[DFT-PBEsol] beta-gallia [C2/m, #12], W-for-Ga substitution, octahedrally coordinated Ga site, q = +3: minimum principal value of the onsite force-constant tensor Φii of the tungsten atom = 33.8 eV/Å², intermediate principal value of the onsite force-constant tensor Φii of the tungsten atom = 36.9 eV/Å², W self-force constant along the stiffest principal axis = 42.3 eV/Å²
[RPBE//rev-vdW-DF2] reaction TaF* → Ta* + F* on N-terminated ε-TaN(10-11) (remark: this method puts whole depositions too far uphill): ΔE of reaction with adsorbates at infinite separation = 0.75 eV
[RPBE] Si dangling bond back-bonded to three O atoms near the interface of SiO2 on Si0.75Ge0.25(001) strained to Si, 3.6 Å into the amorphous SiO2 from interface 2, total charge 0, reaction: Si-H → bare Si + H on a nearby anion (remark: one path at one site in one model; the same calculation in HSE06 missed its lab check): forward energy barrier = 3.47 eV, reverse reaction barrier = 1.18 eV, EFS − EIS = 2.29 eV
[r2SCAN ΔSCF on r2SCAN+rVV10 geometries] α-cristobalite SiO2(101) with 4.9 single silanols per nm², N atom (bonded to 2 C and Ga; accepting an H bond from O; one of 2 alike) of intact adsorbed Ga(NMe2)3, coverage 0.61 per nm² (remark: its lab check passed, but had no case like this; at best metastable, as a reacted form is lower): N 1s binding energy (referenced to the vacuum level of the adsorbate-free surface, calibrated to one measured line) = 404.04 eV
[hybrid DFT (HSE06)] Si dangling bond (backed by one Ge, one O and one Si) near the interface of HfO2/SiO2 on Si0.75Ge0.25(001) strained to Si, 0.6 Å into the Si0.75Ge0.25 from interface 1, the upper (001) face of Si0.75Ge0.25 against SiO2, total charge 0, reaction: Si• + NH3 → Si-NH2 + H (remark: one path at one site in one model; the bonds that change differ from those named; the released atom ends up bonded, not free; the products have a lower arrangement; not checked against measurements): EFS relative to neutral DB + NH3(g) = 0.36 eV
[r2SCAN+rVV10 on r2SCAN geometries] an extra Ru atom in borophosphosilicate glass with three B and two P to 14 Si, mean over cells' lowest sites (remark: not checked against measurements; the glass is a bond-switching model; inside a band): ε(3+/2+) − Ev = -0.79 eV
[transition-state theory on CCSD(T)//PBE0-D3(BJ)] gas-phase reaction Ru(EtCp)Me(CO)2 + H2 → RuHMe(CO)2 + EtCpH (remark: not checked against measurements; the saddle lies below the separated products; oxidative addition wasn't searched): lg(k′/s⁻¹) at 200 °C and 100 Pa coreactant partial pressure, pseudo-first-order = -22.6, lg(k′/s⁻¹) at 300 °C and 100 Pa coreactant partial pressure, pseudo-first-order = -17.9, lg(k′/s⁻¹) at 400 °C and 100 Pa coreactant partial pressure, pseudo-first-order = -14.6
[r2SCAN+rVV10 + transition-state theory with a kT/h prefactor] a regular In-O bond near the interface of amorphous SiO2 on amorphous InGaZnO4 (model 2), 0.2 Å into the amorphous SiO2 from interface 2, total charge 0, reaction: In-O + H2O → In-OH + H-O (remark: one path at one site in one model; the bonds that change differ from those named; not checked against measurements): log10(k_reverse [s⁻¹]) at 125 °C, incl. ZPE = 6.3, log10(k_reverse [s⁻¹]) at 400 °C, incl. ZPE = 9.2
[LAK on r2SCAN geometries] amorphous In-Ga mixed oxide with a molar In-to-Ga ratio of 1:1, O atom (neighbours Ga at 2.06 Å (which has 4 O), In at 2.12 Å (6 O), In at 2.27 Å (5 O), In at 2.29 Å (7 O); 3.04 Å from the defect) at an O vacancy (charge +1; the missing O was bonded to 1 In and 2 Ga; nearest metals Ga at 1.7 Å, Ga at 1.8 Å, In at 2.5 Å, In at 3.5 Å and In at 3.8 Å) (remark: a learned potential made the glass; this form is never the stable one in HSE06): local s spin magnetization inside the PAW sphere = 0.005 electrons, α minus β p-electron population in the atom's PAW sphere = 0.052 electrons
[harmonic transition-state theory on RPBE//rev-vdW-DF2] WHCl5* + H* → WCl5* + H2* on W(110) (remark: only an estimate, as no saddle converged): log10 of the site-normalized backward rate constant in s⁻¹ at unit coverages, 300 °C = -6.3
[PBE0-D3(BJ)//ωB97X-D3(BJ)] gas-phase dissociation Zr(OtBu) → Zr + OtBu (remark: not checked against measurements; an atom's spin-orbit lowering may be too small): dissociation energy at 0 K = 4.86 eV
[optB88-vdW//r2SCAN+rVV10] amorphous InGaZnO4 film surface with an areal OH density of 6.9/nm², reaction C6H6N* + H* → aniline at a full inhibitor layer of aniline (bound by aniline + OH* → C6H6N* + H2O; 4.3 per nm²), 1.16 nm² supercell (remark: r2SCAN+rVV10 missed its lab check on layers' densities and losses; one patch of a glass that a learned potential made; the slab has a lower form): barrier height = 1.52 eV, heat of reaction at the DFT energy level (ΔE), to adsorbed products = 0.56 eV, reaction energy to the separated products = 1.62 eV, by-product desorption energy = 1.06 eV
[dielectric-dependent range-separated hybrid r2SCAN] single V atom substituted for S in free-standing monolayer 2H-MoS2: charge state with the lowest formation energy at midgap EF = 0.00 e, upper end of the range of stable charges = 1 e, lowest stable charge state = -1 e
[DFT (r2SCAN)] amorphous multicomponent oxide with In, Ga and Zn cations in a mole ratio of 3:1:2, O atom (bonded to 2 In and 1 Ga; 3.12 Å from the defect) at an O vacancy holding one H (charge -1; as H on metal; the missing O was bonded to 3 In; nearest metals In at 1.5 Å, In at 2.2 Å, Ga at 2.5 Å, In at 2.7 Å and In at 3.5 Å) (remark: not checked against measurements; a learned potential made the glass; it may ionize in a larger cell; metals trap two of the electrons, and in HSE06 such forms are almost never as stable as charge +1; includes a lasting rearrangement of the glass; without the cell's charged background, about 0.2 eV higher per unit of positive charge; with the core hole its sign may differ): O 1s binding energy shift in the initial-state approximation, relative to the O mean in the pristine film = 0.48 eV, initial-state contribution to the O 1s binding energy shift, referenced to the same atom with no defect present = 0.05 eV
[ωB97M-V//ωB97X-D3(BJ)] gas-phase dissociative electron attachment e⁻ + InH2(OiPr) → InH2⁻ + OiPr (remark: not checked against measurements): thermodynamic threshold energy at 0 K = 2.02 eV
[CCSD(T)//ωB97X-D3(BJ)] unimolecular gas-phase decomposition of SnH2(NH3) to SnH2 + NH3 (remark: not checked against measurements): dissociation energy at 0 K = 0.78 eV